monoclinic hafnium sulfide (Hf<sub>4</sub>S<sub>5</sub>) (Cm, No. 8) by PET-MAD, harmonic, on a structure that the potential relaxed and DFT didn't => lowest optical phonon at Γ (negative if imaginary) by a learned potential 79 cm⁻¹, highest phonon at Γ without the LO shift by a learned potential 408 cm⁻¹, lowest phonon among the waves that double the cell (negative if imaginary) by a learned potential 46 cm⁻¹, most imaginary phonon (negative, or 0 if there is none) by a learned potential 0 cm⁻¹, top of the phonon spectrum by a learned potential 412 cm⁻¹, mean phonon frequency by a learned potential 222 cm⁻¹
cubic Ba<sub>2</sub>AlAtO<sub>6</sub> (Fm-3m, No. 225) by r2SCAN => density 7.27 g/cm³
monoclinic mercury cadmium oxide (HgCdO<sub>2</sub>) (P2<sub>1</sub>/c, No. 14), (010)-oriented surface by r2SCAN+rVV10 => surface energy 0.8 J/m2
trigonal SrIn<sub>2</sub>Ge<sub>6</sub>As<sub>2</sub> (P-3m1, No. 164) by r2SCAN => bulk modulus 60 GPa
Ba2Sr2BiSbTe (I212121) by r2SCAN+rVV10 => shear modulus 20 GPa, Young's modulus 50 GPa
Na3Co4Sn13 (Pm-3n) by r2SCAN => shear modulus 25 GPa, Young's modulus 66 GPa
rhombohedral Sc<sub>3</sub>ZrCo<sub>3</sub>Pd<sub>4</sub>Sn<sub>4</sub> (R3m, No. 160) by PBEsol => density 8.47 g/cm³, energy above competing phases 86 meV/atom, states at Fermi level 0.55 per eV per atom
monoclinic ytterbium yttrium iodide (YbYI<sub>5</sub>) (C2/m, No. 12) by r2SCAN+rVV10 => density 5.21 g/cm³, energy above competing phases 10 meV/atom, cohesive energy 3.64 eV/atom
monoclinic chromium molybdenum nitride (Cr<sub>3</sub>Mo<sub>3</sub>N<sub>5</sub>) (Cm, No. 8) by r2SCAN => volume 10 Å³/atom
triclinic tantalum niobium oxide (TaNb<sub>2</sub>O<sub>5</sub>) (P-1, No. 2) by r2SCAN => density 7.18 g/cm³, energy above competing phases 7 meV/atom, cohesive energy 7.10 eV/atom
tetragonal SrZrO<sub>3</sub>, (001)-oriented surface by r2SCAN => surface energy 1.3 J/m2
MnFe2IrO6 (Ibca) by HSE06 (remark: the magnetic order is undecided) => largest atomic moment 4.01 μB, magnetisation 0.44 T, lead of parallel spins over the best other order -70 meV per magnetic atom
orthorhombic molybdenum manganese silicide (MoMnSi) (Pnma, No. 62), double counting: fixed, bands: r2scan, kelvin: 600 by r2SCAN+DMFT at 600 K with a fixed double counting => magnetic ions' share of the states at the poorer edge of the gap by DMFT, taken as 0 if there is no gap or a wide band sets it 0.00 %
triclinic Te<sub>15</sub>O<sub>32</sub>F<sub>24</sub> (P1, No. 1) by HSE06 => theoretical band gap 3.1 eV
orthorhombic lanthanum bismuth ruthenium oxide (LaBiRuO<sub>5</sub>) (Imm2, No. 44) by r2SCAN+rVV10 => volume 14 Å³/atom
rhombohedral Cr<sub>3</sub>TeSe<sub>2</sub> (R-3m, No. 166), (01-15)-oriented surface by r2SCAN+rVV10 => surface energy 0.7 J/m2
monoclinic titanium oxide (Ti<sub>2</sub>O<sub>3</sub>) (C2/c, No. 15) by r2SCAN+U => energy of formation -3.1 eV/atom; vs measured: Ti2O3 (R-3c): formation enthalpy -367 kcal/mol (298 K)
trigonal aluminum nitride (Al<sub>5</sub>N<sub>4</sub>) (P3m1, No. 156) by PET-MAD, harmonic, on a structure that the potential relaxed and DFT didn't => lowest optical phonon at Γ (negative if imaginary) by a learned potential 16 cm⁻¹, highest phonon at Γ without the LO shift by a learned potential 850 cm⁻¹, lowest phonon among the waves that double the cell (negative if imaginary) by a learned potential -60 cm⁻¹, most imaginary phonon (negative, or 0 if there is none) by a learned potential -60 cm⁻¹, top of the phonon spectrum by a learned potential 855 cm⁻¹
monoclinic lead titanium oxide (PbTiO<sub>4</sub>) (P2<sub>1</sub>/c, No. 14) by r2SCAN+rVV10 => density 7.37 g/cm³, energy above competing phases 62 meV/atom, cohesive energy 5.38 eV/atom
trigonal Ca-Cu-Zn-Sn compound Ca<sub>2</sub>CuZnSn<sub>2</sub> (P3m1, No. 156) by r2SCAN => shear modulus 35 GPa, Young's modulus 86 GPa
triclinic YRuO<sub>4</sub>(O<sub>2</sub>)Cl (P-1, No. 2) by r2SCAN+rVV10 => net moment 0.0 μB/atom
orthorhombic Zr-Fe-Al compound ZrFeAl<sub>4</sub> (Cmcm, No. 63) by r2SCAN => volume 16 Å³/atom
hexagonal zirconium carbide (Zr<sub>9</sub>C) (P6<sub>3</sub>/mmc, No. 194) by r2SCAN => volume 22 Å³/atom
Sr3Sn3N4 (C2), no spin by r2SCAN => energy of formation -0.5 eV/atom
LaMgCu4 (F-43m) by the RPA on formation and cohesion (on r2SCAN's orbitals) => formation energy by the RPA -0.11 eV per atom
orthorhombic hafnium tungsten oxide (HfW<sub>2</sub>O<sub>5</sub>) (Cmcm, No. 63) by r2SCAN+U => shear modulus 35 GPa, Young's modulus 98 GPa
orthorhombic VOF (Pmn2<sub>1</sub>, No. 31) by the RPA on the spins' coupling (on r2SCAN+U's orbitals) => lead of parallel spins by the RPA 14 meV per magnetic atom
KCoO2 (Pna21) by r2SCAN+U => theoretical least direct gap 1.71 eV
rhombohedral iron silicide (Fe<sub>8</sub>Si) (R-3, No. 148) by r2SCAN => energy of formation -0.1 eV/atom
orthorhombic manganese cobalt nickel germanide (MnCoNi<sub>2</sub>Ge<sub>2</sub>) (Pmma, No. 51) by r2SCAN => volume 12 Å³/atom
CsNiO2 (I-42d) by r2SCAN+U => bulk modulus 69 GPa
Na3CrF5 (Cm) by r2SCAN+U => volume 13 Å³/atom